First-principles data

At the RPBE + harmonic transition-state theory on rescaled r²SCAN geometries and vibrations level, I migration by the interstitial mechanism in CuAl2 (I4/mcm) (on the way I takes a site of Al and pushes that atom out, in the slowest direction, within the (001) plane) (remark: not checked against measurements; the small cell strains the interstitial, raising its energy; the small cell strains the saddle, raising its energy; the whole cell distorts at a saddle, so it may depend much on the cell's size; one saddle of the network is mostly a move of host atoms, with an assumed prefactor; most of the impurity would be trapped at vacancies, so a measured diffusivity would be lower) shows a log10 of the diffusivity in m²/s (100 °C) of -23.0, a log10 of the diffusivity in m²/s (400 °C) of -15.8, a log10 of the diffusivity in m²/s (800 °C) of -12.4, an activation energy of diffusion (Arrhenius slope at 400 °C) of 1.20 eV and a log10 of the diffusion prefactor D0 in m²/s (400 °C) of -6.7.
At the ωB97M-V/SMD//B3LYP-D4 with 12 explicit outer waters level, the aqueous equilibrium [La(OH)(H2O)7]²⁺ ⇌ [La(OH)2(H2O)6]⁺ + H⁺ (remark: this method missed its lab check; the method's mean absolute error on like measurements is 1.6 log units) shows a pKa at 25 °C of 9.7 and a standard Gibbs energy of reaction at 25 °C of 55.6 kJ/mol.
At the scalar-relativistic r²SCAN level, an isolated pair of neutral Ge and Zr atoms (lowest electronic state found, spin-unrestricted) shows a net number of unpaired spins (0.3 Å apart) of 0.00, a net number of unpaired spins (0.35 Å apart) of 0.00, a net number of unpaired spins (0.4 Å apart) of 0.00, a net number of unpaired spins (0.45 Å apart) of 0.00, a net number of unpaired spins (0.5 Å apart) of 0.00 and a net number of unpaired spins (0.6 Å apart) of 2.
At the r²SCAN+rVV10 level, a single Ir adatom on Ag(111) (remark: this method missed its lab check on metal adatoms) shows an adsorption energy from the free atom (negative if bound) of -3.283 eV.
At the scalar-relativistic CCSD(T) level, an isolated pair of neutral F and Ge atoms (lowest electronic state found, relative to the separate atoms) (remark: not checked against measurements) shows an interaction energy (1 Å apart) of 36.47 eV, an interaction energy (1.1 Å apart) of 18.13 eV, an interaction energy (1.2 Å apart) of 7.449 eV, an interaction energy (1.3 Å apart) of 1.320 eV, an interaction energy (1.4 Å apart) of -2.111 eV and an interaction energy (1.5 Å apart) of -3.948 eV.
At the r2SCAN meta-GGA level, a Ga atom (bonded to 4 O; 3.78 Å from the defect) at an O vacancy (charge +2; the missing O was bonded to 1 In and 2 Ga; nearest metals Ga at 2.2 Å, In at 2.5 Å, Ga at 2.7 Å, Ga at 3.2 Å and In at 3.7 Å) in amorphous InGaZnO<sub>4</sub> generated with a cooling rate of 3 K/ps (remark: not checked against measurements; a learned potential made the glass; includes a lasting rearrangement of the glass; without the cell's charged background, about 0.2 eV higher per unit of positive charge; with the core hole its sign may differ) shows an initial-state Ga 1s binding-energy shift (relative to its element's mean in the defect-free film) of 0.38 eV and an initial-state Ga 1s binding-energy shift (relative to the same atom without the defect) of 0.22 eV.
At the r²SCAN+rVV10 level, a shorted MIM capacitor with a monoclinic (P21/c) HfO<sub>2</sub>(001) dielectric and Mo(110) electrodes (8 cation planes thick, clamped to the polar phase's lattice, twofold axis a along the polar phase's long axis, bcc Mo strained to fit the film, abrupt single-domain model) (remark: not checked against measurements) shows a lower principal strain of the electrode to fit the film (positive if tensile) of 0.3 % and a higher principal strain of the electrode to fit the film (positive if tensile) of 2.1 %.
According to r²SCAN+rVV10, adsorbed NH<sub>2</sub> on the hydroxylated (-111) surface of monoclinic ZrO<sub>2</sub>, with 4.5 bridging OH groups per nm² (coverage 0.75 per nm², intact) (remark: not checked against measurements) has an adsorption energy (negative if bound) of -1.07 eV.
According to HSE06 on r²SCAN geometries, interstitial Cu in amorphous Si<sub>4</sub>O<sub>5</sub>N<sub>2</sub> (charge +2, Fermi level at mid-gap, mean over cells' lowest sites) (remark: not checked against measurements; a learned potential made the glass) has a solution energy (against a free Cu atom) of 0.57 eV.
At the rev-vdW-DF2 level, Mo(NH<sub>3</sub>)F(ads) on β-Mo<sub>2</sub>N(001) (Mo/N-term.) shows a shortest bond from adsorbate Mo to surface Mo of 2.50 Å, a shortest bond from adsorbate F to surface Mo of 2.14 Å, a Mo-F bond length within the adsorbate of 2.15 Å, a Mo-N bond length within the adsorbate of 2.24 Å and a longest N-H bond length within the adsorbate of 1.03 Å.
At the RPBE + transition-state theory with r²SCAN vibrations level, Ti<sub>5</sub>Si<sub>3</sub> (P6<sub>3</sub>/mcm) (0.2 at.% excess Si) (remark: the same calculation in r2SCAN missed its lab check on diffusion in compounds; a lower path may exist) shows a Arrhenius activation energy at 300 °C of the net-transport (not tracer) diffusivity of Si (in the basal plane) of 4.34 eV, a log10 of the net-transport (not tracer) diffusivity of Si in cm²/s at 100 °C (in the basal plane) of -59.2, a log10 of the net-transport (not tracer) diffusivity of Si in cm²/s at 300 °C (in the basal plane) of -38.7 and a log10 of the net-transport (not tracer) diffusivity of Si in cm²/s at 400 °C (in the basal plane) of -33.1.
According to r²SCAN+rVV10, 3-hexyne adsorbed on Mo(110), with half a layer of O in threefold hollows (2×1) (coverage 0.89 per nm², intact) (remark: a bond of the surface opens) has a deformation energy of the surface of 0.59 eV, a deformation energy of the adsorbate of 3.61 eV, an interaction energy of the deformed adsorbate and surface of -7.75 eV and a nonlocal dispersion term of the adsorption energy of -0.70 eV.
According to B3LYP-D4/C-PCM, the transition state in the aqueous oxidation of the Si-H bond of Si(SiH3)3-H (a cluster model of silicon) by H2O2 with HCl (3 further explicit waters, etchant at 1 mol/L, its parts already together, one-step oxidation; at this point: Si-O forms, H-O forms, Si-H breaks, O-O breaks and H transfer) has a Si-H distance (bond to the leaving group) of 1.574 Å, a magnitude of the imaginary frequency of 780 cm-1, a Si-O distance (forming bond) of 2.941 Å and an angle between the forming bond and the bond to the leaving group of 11 degrees.
At the HSE06-D3(BJ)//r²SCAN+rVV10 level, the reaction Al(py)* + 3 F* → Al vacancy + AlF3(py)(g) (py = pyridine) at a top Al atom (originally bonded to 5 F) on α-AlF<sub>3</sub>(01-12), five-coordinated site (1.92 nm² cell) (remark: not checked against measurements) shows a desorption energy of the etch product of 5.43 eV.
According to r²SCAN with semicore states, a Ga atom (bonded to 4 O at 1.89 Å) in amorphous multicomponent oxide with In, Ga and Zn cations in a mole ratio of 2:3:1 (defect-free, quenched sample 1) (remark: such values missed their lab check; a learned potential made the glass) has a quadrupole coupling C_Q of ⁷¹Ga of -22.7 MHz.
At the r²SCAN+rVV10 level, hydrogen atom bound to the bare aluminum(111) surface (coverage 0.91 per nm²) shows a work function change on adsorption of -0.03 eV and a magnitude of the adsorbate's Hirshfeld spin moment of 0.00 μB.
According to r²SCAN molecular dynamics, one impact of a neutral 14.3 eV Xe atom on clean (111)-oriented platinum surface (incident at 45° from the normal, on a line that passes 1.08 Å from Pt at the top and 1.87 Å from Pt at the top, slab at 0 K) (remark: one trajectory, not a mean) has a kinetic energy of the atoms that stay (at the run's end, after 339 fs) of 2.66 eV, a gain in potential energy (at the run's end, after 339 fs) of 2.49 eV and an energy carried off by the damping that stands for the surrounding solid (at the run's end, after 339 fs) of 1.90 eV.
According to RPBE//rev-vdW-DF2, Al/Rh-terminated RhAl(110): Al(Me-amd)(C<sub>2</sub>H<sub>5</sub>)* -> Al(C<sub>2</sub>H<sub>5</sub>)* + Me-amd* (Me-amd: N,N'-dimethylacetamidinate) has an activation barrier from the adsorbed reactant of 0.53 eV.
At the r²SCAN+rVV10 level, an N atom (in C10H29N4Ta; bonded to 2 C and Ta) of reacted Ta(NtBu)(NMe2)3 (turned into C10H29N4Ta (with H2 from the slab, on O)) on silanol-terminated SiO<sub>2</sub> (α-cristobalite, (101) face) with 4.9 single ≡Si–OH sites per nm² (coverage 0.61 per nm²) (remark: other products may be lower) shows a bond length N-C of 1.45 Å, a bond length N-Ta of 2.00 Å and a height above the adsorbate-free surface's top heavy atom of 3.3 Å.
According to r2SCAN meta-GGA, an O vacancy holding one H in amorphous In-Zn oxide (In:Zn = 1:3) (charge -1, with H bonded to Zn at 1.62 Å, Zn at 1.87 Å, In at 2.32 Å, and 2.47 Å from the nearest O) (remark: a learned potential made the glass; this method's wavenumbers just missed their lab check) has a highest harmonic wavenumber of H of 1643 cm-1 and a Bader charge of H of -0.49 e.
At the HSE06 hybrid DFT level, an O vacancy holding two H in amorphous In-Zn oxide (In:Zn = 1:1) (remark: a learned potential made the glass; not checked against measurements) shows a standard deviation over sites of the lowest single-hop barrier (charge 0, H moves among the metals) of 0.16 eV.
At the HSE06 on r²SCAN geometries level, an In atom (bonded to 5 O and 1 H; to 5 O without the defect; 2.26 Å from the defect) at interstitial H (charge -1; as H on metal; nearest metals In at 1.8 Å, In at 2.3 Å, In at 2.5 Å, In at 2.5 Å and In at 3.2 Å) in am-In<sub>2</sub>O<sub>3</sub> (remark: such values missed their lab check, which had only other elements; a learned potential made the glass; usually not the lowest form at this charge) shows a quadrupole coupling C_Q of ¹¹⁵In of 294 MHz.
According to r2SCAN meta-GGA, a H<sub>i</sub>-F<sub>i</sub> pair in diamond-cubic Ge (at the measured lattice, charge 0, C3v symmetry, atom: the defect's H, with 2 Ge as neighbours) (remark: the structure may be metastable in r2SCAN) has an on-site force constant (stiffest axis, with all other atoms held) of 15.6 eV/Å², an on-site force constant (middle axis, with all other atoms held) of 0.55 eV/Å², an on-site force constant (softest axis, with all other atoms held) of 0.53 eV/Å² and a harmonic zero-point energy with H less that with D of 51 meV.
According to LC-ωPBE-D3(BJ)/SMD//B3LYP-D4 with no outer waters, the aqueous-phase ligand exchange [Ru(H<sub>2</sub>PO<sub>4</sub>)(H<sub>2</sub>O)<sub>5</sub>]²⁺ + H<sub>2</sub>PO<sub>4</sub>⁻ → [Ru(H<sub>2</sub>PO<sub>4</sub>)<sub>2</sub>(H<sub>2</sub>O)<sub>4</sub>]⁺ + H<sub>2</sub>O (ligand, in any protonation state: phosphate) (remark: the same calculation in ωB97M-V/SMD missed its lab check; the method's mean absolute error on like measurements is 8.8 log units) has a log10 of the binding constant at 25 °C of 11.9.
According to ωB97X-D3(BJ), gaseous SnF4(NMe3) (name: tetrafluoro(trimethylamine)tin) has a largest F-Sn-N angle of 180 degrees.
According to HSE06 hybrid DFT, an O vacancy near the interface of amorphous Al<sub>2</sub>O<sub>3</sub> on cubic bixbyite In<sub>2</sub>O<sub>3</sub>(001) (0.1 Å into the amorphous Al2O3 from interface 1) (remark: one site in one model; one charge is only metastable; a nearby site is lower; a lower state of another sort isn't counted; includes a wider rearrangement of the stack; a lower structure may be missing; this method missed its lab check) has a transition level above valence band of bixbyite In2O3 (+2/+1) of 2.82 eV and a transition level above valence band of bixbyite In2O3 (+2/0) of 2.67 eV.
According to PBEsol on r²SCAN geometries, Au on N's site in Ti2N (P42/mnm) (remark: not checked against measurements) has a solution energy (against bulk Au and N2) of 8.25 eV.
At the B2GP-PLYP-D3(BJ)//ωB97X-D3(BJ) level, the unimolecular decomposition of AlCl(OH₂)(g) to Al(OH₂)(g) and Cl(g) (remark: not checked against measurements; a structure keeps a stray imaginary mode) shows a bond dissociation energy at 0 K of 5.13 eV.
At the RPBE on rescaled rev-vdW-DF2 geometries level, the Ni_Co defect 2.1 Å beneath the Al/Co-terminated (110) surface of CoAl (remark: the same calculation in rev-vdW-DF2 missed its lab check on pure metals) shows a substitution energy (Ni taken from ferromagnetic solid Ni, Co returned to ferromagnetic solid Co) of -0.23 eV and a segregation energy (from the like site 4.1 Å deep, negative if this site is favored) of -0.18 eV.
According to r²SCAN-D4//ωB97X-D3(BJ), gaseous Mo(OH)3 (name: trihydroxomolybdenum) (remark: not checked against measurements) has a vertical ionization energy of 8.14 eV, a vertical electron affinity of 0.46 eV, an adiabatic electron affinity of 0.72 eV and an anion vertical detachment energy of 0.81 eV.
At the rev-vdW-DF2 level, the elementary step B2* → 2 B* on CoSi(100) with mixed Co/Si termination (remark: this method missed its lab check; the surface itself rearranges; the saddle has no imaginary mode on a rigid slab; a lower path, on which other bonds change too, may exist; the barrier may be far too high, as the path may not begin at the reactant's lowest pose) shows an activation barrier from the adsorbed reactant of 2.06 eV.
According to harmonic transition-state theory on rev-vdW-DF2, the elementary step CCCHCHCHO* + * → CCCHCCHO* + H* on Cu(111) (remark: this method missed its lab check on barriers) has a log10 of the forward rate constant in s⁻¹ (200 °C) of 2.7, a log10 of the forward rate constant in s⁻¹ (300 °C) of 4.4, a log10 of the forward rate constant in s⁻¹ (400 °C) of 5.6 and a log10 of the backward rate constant in s⁻¹ (300 °C, per site at unit coverages) of 7.1.